atomic O adsorbed on fluorinated α-Al2O3(0001), with 15.3 bridging F per nm², coverage 0.73 per nm², reacted: OF (with F from the surface, on Al) by RPBE-D3//r²SCAN+rVV10 (remark: not checked against measurements; other products may be lower) => reactive adsorption energy from the gas (negative if exothermic) -0.33 eV
C54 TiSi2(001) / one sheet of graphene / C54 TiSi2(001) junction, listed from the bottom up, matched at 1:4:1 surface cells, strained by up to 1.8%, each crystal's close-packed rows turned from the last one's by 29° then 29°, with a the shortest axis and c the longest, taking the sheet's zigzag rows by r²SCAN+rVV10 (remark: an idealized interface) => net areal charge density σ_Bader of the lower TiSi2 1.0 e/nm², net Bader charge per area of the graphene -2.1 e/nm², net Bader charge per unit area of the upper TiSi2 1.0 e/nm²
SiH2I2 adsorbed on fluorinated β-Ga2O3(010) with 2.9 terminal and 8.7 bridging F per nm², molecular adsorbate, areal density 0.73 nm⁻² by RPBE-D3//r²SCAN+rVV10 (remark: not checked against measurements; the surface is metastable, as it has a lower form; at best metastable, as a reacted form is lower in r2SCAN+rVV10) => ΔE_ads (negative means binding) -0.72 eV
a-InGaZnO4, O atom (bonded to 2 In, 1 Ga and 1 Zn; to 1 In, 1 Ga and 1 Zn without the defect; 3.51 Å from the defect) at an O vacancy (charge +2; the missing O was bonded to 1 In, 1 Ga and 2 Zn; nearest metals Zn at 1.9 Å, Ga at 2.1 Å, Zn at 2.5 Å, In at 3.0 Å and Ga at 3.1 Å) by r2SCAN meta-GGA (remark: not checked against measurements; a learned potential made the glass; without the cell's charged background, about 0.2 eV higher per unit of positive charge; with the core hole its sign may differ) => O 1s binding energy shift without final-state effects, relative to the O average in the defect-free film -0.27 eV, O 1s binding energy shift without final-state effects, relative to the same atom in the absence of the defect 0.47 eV
Cl substituting for Co at the coincidence interface of Si-terminated CoSi2(111) with N-terminated WC-type TaN(0001), most stable site, one solute atom per 0.86 nm², matched at 7:12 surface cells, rotated by 10.9°, TaN strained by -2.2% and -2.2% by r2SCAN meta-GGA (remark: an idealized interface, with no sites tried inside the TaN; a lower structure may exist; the clean interface may be only metastable) => closest Cl-Si separation at the solute atom 2.45 Å, closest Cl-N separation at the solute atom 2.69 Å, Cl solute charge from Bader analysis -0.80 e, atomic volume of the Cl solute (Voronoi) 15.2 Å³
Si0.5Ge0.5(100)-(2×1), one H on each dimer atom, with 4.9 H nm⁻² subsequently substituted by F, 1.23 nm² surface cell by r²SCAN+rVV10 (remark: a rebuilt layer, which a real surface needn't reach; one random arrangement of the alloy) => N_broken (back bonds, per cell) 6
the first transition state in the aqueous oxidation of the Si-Si bond of SiH(SiH3)F-SiH3 (a cluster model of silicon) by peracetic acid, 3 further explicit waters, etchant at 1 mol/L, multistep oxidation; at this point: Si-O forms and 2 H transfers by B3LYP-D4/C-PCM => internuclear distance of the scissile Si–Si bond to the leaving group 2.359 Å, magnitude of the unstable-mode frequency 510 1/cm, d(Si–O) of the forming bond 1.979 Å, angle between the forming bond and the leaving-group bond 90 °
bare Mo(110), surface Mo atom (bonded to 10 Mo, and to O and Mo of the adsorbate; level with the adsorbate-free surface's top heavy atom; one of 3 alike) beside the adsorbed product of the step MoO2Cl* → MoO2* + Cl* (earlier: MoO2Cl2 dissociates at its bond to Cl), coverage 0.89 per nm² by r²SCAN on r²SCAN+rVV10 geometries (remark: the product may have lower forms) => ground-state QTAIM charge of Mo 0.31 e, final-state partial charge on Mo from Bader analysis, including the charge of the core hole -0.16 e, difference between the highest and lowest initial-state Mo 3d5/2 shifts of like atoms 0.07 eV
gallium phosphide (GaP), H_i, defects of charge +1, ignoring scattering from mobile carriers by PBEsol (partly with r²SCAN force constants) + T-matrix and Boltzmann transport (remark: the same calculation in r2SCAN missed its lab check on dopants that give free carriers; the defect's scattering is probably a little low; rough, as an atom is too loosely held to be harmonic) => lattice thermal conductivity κL (300 K, 1e17 defects/cm³) 95.6 W/m-K, lattice thermal conductivity at room temperature for a defect concentration of 1 × 10¹⁸ cm⁻³ 87.1 W/m-K, κph (T = 300 K, n_def = 1 × 10¹⁹ cm⁻³) 61.2 W/m-K, lattice thermal conductivity at room temperature for a defect concentration of 1 × 10²⁰ cm⁻³ 29.4 W/m-K, phonon thermal conductivity at room temperature and a defect density of 1 × 10²¹ cm⁻³ 10.0 W/m-K
wurtzite GaN in P63mc, As on N's site next to F on N's site, charge +2, atom: As with 4 Ga at 2.23 to 2.28 Å, part of the defect by HSE06 ΔSCF on r²SCAN geometries (remark: such values missed their lab check) => As 3d core-level binding energy shift relative to substitutional As on the Ga site in charge state +2 -4.17 eV
gas-phase dissociative ionization e⁻ + Al(NEtMe)2 → Al(NEtMe)⁺ + NEtMe + 2 e⁻ by B2GP-PLYP-D3(BJ)//ωB97X-D3(BJ) (remark: not checked against measurements) => 0 K thermochemical threshold energy 9.72 eV
•Si≡C3 defect near the Al2O3/4H-SiC(0001) interface, 0.9 Å from the Al2O3/4H-SiC(0001) Si-face interface (interface 1), on the 4H-SiC side by HSE06 hybrid DFT (remark: one site in one model; this method failed its lab check) => defect level (+1/0) above EV of 4H-SiC 1.66 eV, ε(+1/0) relative to the conduction band minimum of 4H-SiC, measured downward 1.48 eV, thermodynamic transition level ε(+1/0) relative to the valence band maximum of amorphous Al2O3 3.25 eV, E_CBM(a-Al2O3) − ε(+1/0) 2.18 eV, defect level (0/-1) above EV of 4H-SiC 2.52 eV, ε(0/-1) relative to the conduction band minimum of 4H-SiC, measured downward 0.61 eV
cubic rhodium aluminide (RhAl) in Pm-3m, freestanding [111]-oriented nanowire, 0.57 nm in diameter,, Al5Rh5 per period, 10 atoms in total by PBEsol + non-self-consistent spin-orbit coupling on rescaled r²SCAN geometries => broadened density of states at the Fermi level (EF in the band gap) 0.457 states/(eV atom)
initially bare amorphous HfO2 slab with 7.5 O/nm² removed and 2 F added in place of each, removal of one surface atom as HfF4(g), 1.20 nm² surface cell by r²SCAN+rVV10 (remark: not checked against measurements; a rebuilt layer, which a real surface needn't reach; an upper bound; one patch of a glass that a learned potential made; the slab may be too thin) => lowest removal energy found among the sites, with any ligands supplied by the surface 3.69 eV
a-C:H with a hydrogen content of 36 at.% (simulation cell C96H54), reaction C=C + HF → C(F)-CH of one molecule with one C=C bond, at one 1.35 Å bond picked for a low transition state, with the attacked C bonded to 3 C, and the double bond's other C to 3 C at angles of 109° and 115° to the bond by transition-state theory on r²SCAN+rVV10 (remark: not checked against measurements; the glass is a bond-switching model; no tunnelling or back reaction) => log₁₀ A (pre-exponential factor A in s⁻¹, with zero-point correction, 900 °C) 12.4
clean NiAl(110), reacted SiHCl3 (split into Cl2HSi (on Ni) and Cl (on Al and Ni)), coverage 1.08 × 10¹⁴ cm⁻² by r²SCAN on r²SCAN+rVV10 geometries (remark: other products may be lower) => surface work function in the presence of the adsorbate 4.86 eV
bare W(110) surface, reaction WCl5 → WCl4* + Cl* at a full inhibitor layer of butanethiol (bound by BuSH → C4H9* + S* + ½ H2; 2.7 per nm²), 1.48 nm² supercell by rev-vdW-DF2//r²SCAN+rVV10 (remark: not checked against measurements; the inhibitors move aside, over an unknown barrier; the top may be a constrained point on the way into the layer) => ETS relative to the separated reactants -0.98 eV
alpha-quartz silica, Sn_Si-O_i, C1 geometry, q = -2 by HSE06 at r²SCAN's lattice => shortest O–Si bond length at the defect 1.785 Å
Ru(0001) surface under thermal ALD of Ru with [RuCl2(CO)3]2 and NH3 supplied in turn, doses: 10 Pa for 2 s then 100 Pa for 10 s, with 5 s purges by a mean-field microkinetic model on RPBE//rev-vdW-DF2 (worse than guessing on published processes) (remark: this model missed its lab check; depends on steps whose barriers are unknown; the model has no sink for the precursor's carbon, so any that stays limits growth; unlimited, CVD-like growth from an endless supply of gas) => net growth per cycle of ruthenium at a deposition temperature of 400 °C 2.0 atoms/nm²
isolated neutral He–Hg diatomic system, lowest-energy state found, classical scattering from the repulsive branch, as a function of c.m. collision energy by scalar-relativistic CCSD(T) (remark: not checked against measurements) => elastic momentum-transfer cross section Qm at 100 eV 1.86 Å², elastic momentum-transfer cross section Qm at 300 eV 0.958 Å², elastic momentum-transfer cross section Qm at 1000 eV 0.415 Å², elastic momentum-transfer cross section Qm at 3000 eV 0.165 Å²
gaseous Ta(NMe2)4, name: tetrakis(dimethylamido)tantalum by B2GP-PLYP-D3(BJ)//ωB97X-D3(BJ) (remark: not checked against measurements) => vertical IE 4.86 eV, IP_ad 4.14 eV
bare TiN(100), O atom (in C8H10O2Ru; bonded to C, and to Ti of the surface; O-C 1.19 Å, O-surface Ti 2.24 Å) of the adsorbed product of the step Ru(dmbd)(CO)3 → Ru(dmbd)(CO)2* + CO* (dmbd = 2,3-dimethylbutadiene), coverage 0.86 per nm² by PBEsol ΔSCF on r²SCAN+rVV10 geometries (remark: its lab check passed, but had no case like this; the product may have lower forms) => O 1s core-level binding energy relative to EF (calibrated against one experimental peak) 532.93 eV
the gas-phase ion-pair formation e⁻ + SiFI3 → SiI3⁺ + F⁻ + e⁻ by CCSD(T)//ωB97X-D3(BJ) (remark: not checked against measurements) => 0 K thermochemical threshold energy 10.02 eV
substitutional P on one Si site 0.6 Å below the Si-terminated C54-TiSi2(111) surface, indexed with a < b < c by BEEF-vdW on rescaled rev-vdW-DF2 geometries (remark: the same calculation in rev-vdW-DF2 missed its lab check on pure metals; the clean surface is partly reconstructed) => reaction energy of P-for-Si substitution by PH3 gas, with 3/2 H2(g) and solid Si as by-products -0.92 eV, energy of segregation from the corresponding site 4.4 Å deep to this site (negative if favorable) -0.49 eV
MeSO3H adsorbed on Si(100)-(2×1), with one H on each dimer atom, molecular adsorbate, areal density 0.85 nm⁻² by r²SCAN+rVV10 => net charge of the adsorbed species by Bader partitioning -0.05 e, vacuum level shift ΔE_vac due to adsorption -0.29 eV
(Be, Zr)-codoped w-AlN with Be on 12.5% and Zr on 12.5% of cation sites, unstressed single-domain crystal, disorder represented by a single Al36Be6Zr6N48 quasirandom cell by HSE06 hybrid DFT (remark: the same calculation in r2SCAN+rVV10 missed its lab check; linear only in small strains; functionals disagree widely) => d33 9.1 pm/V, clamped-film piezoelectric coefficient d33,f along c 5.64 pm/V
GeO2 (amorphous), reaction Ge-O + H2O → Ge-OH + H-O of one molecule with one Ge-O bond, at one 1.77 Å bond picked for a low transition state and for a low product, with the attacked Ge bonded to 4 O, and the leaving O to 2 Ge at an angle of 114° to the bond, at the transition state by r²SCAN+rVV10 (remark: a learned potential made the glass) => net atomic charge on the attacked Ge (Bader) 2.52 e, Bader effective charge of the departing O atom -1.22 e, Bader effective charge of the O atom originating from the molecule -1.25 e, Bader effective charge of the H atom that undergoes transfer 0.64 e
sublimation 1/2 Al2(C6H9F3NO)2(Me)4(s) → AlC8F3H15NO(g) (C6H9F3NO has SMILES CC(C)(C)N=C([O-])C(F)(F)F), molecular crystal in P21/c with Z = 2 in the primitive cell, ordered approximant of a disordered structure by r²SCAN+rVV10//rev-vdW-DF2 (remark: the same calculation in rev-vdW-DF2 missed its lab check on differences between like compounds) => static sublimation energy without vibrational contributions 104.2 kJ/mol, sublimation enthalpy at 298 K from the static energy with a −2RT correction 99.3 kJ/mol
gaseous Ru(acac)(cod)⁻, singlet, anion of: (acetylacetonato)(1,5-cyclooctadiene)ruthenium by ωB97X-D3(BJ) => vibrational zero-point energy 8.025 eV
clean AlN(10-10) surface, etch step CH3Cl(g) → CH3 (on 1 Al and 1 N) + Cl (on 1 Al) (CH3Cl breaking its C-Cl bond), 0.93 nm² surface cell by r²SCAN+rVV10 => ΔE_ZPE, adsorbed reactant to TS -0.04 eV, ZPE correction to the transition-state energy relative to the separated reactants -0.01 eV, ZPE correction to the reactant adsorption energy 0.03 eV, ZPE correction to ΔE_rxn (product relative to separated reactants) 0.03 eV
first transition state for hydrolysis of the Ge-Si bond of the SiGe cluster model GeH(OH)2-SiH3 in aqueous solution, 3 further explicit waters, in pure water, direct path with no adduct; at this point: Ge-O forms, Ge-Si breaks and H transfer by ωB97M-V/SMD//B3LYP-D4 => WBI of the Ge–Si bond to the leaving group 0.13, IAO atomic charge at the Ge centre 1.46 e, IAO atomic charge on the departing Si atom -0.28 e, bond order (Wiberg) of the nascent Ge–O bond 0.71
dangling bond of Si3≡Si• type near the Si(001)/HfO2 interface, 0.7 Å into the Si from interface 2, the lower (001) face of Si against HfO2, total charge 0, reaction: Si-H → bare Si + H in a nearby bond by r2SCAN meta-GGA (remark: one path at one site in one model; the products have a lower arrangement; the same calculation in HSE06 missed its lab check) => reverse activation energy 0.52 eV, reaction energy 1.30 eV